Simulation summary

With WC, we obtain for the zirconium lead oxide Zr2PbO2 [#139] a density of states within about 0.4 eV of the Fermi level of 0.469 states/eV per atom.

Calculations on the (11-20) surface of Nb2WCN2 [P-6m2] (4.4 Å film) with HSE06 yield a density of states within about 0.2 eV of the Fermi level of 0.472 states/eV per atom.

With HSE06, we obtain for S(C) (next to 1 Cr and 5 Mo) in molybdenum chromium carbide Mo5CrC6 [#44] (substitution level 1/12) a substitution energy of 0.12 eV.

Calculations on the (001) surface of IrCo6Ni5 [Immm] (5.2 Å film) with LDA yield a magnetic moment of 1.20 μB per atom.